Computed values

Within r²SCAN+rVV10, La6MoO12 (#148) is found to have a shear modulus of 54 GPa and a Young's modulus of 144 GPa.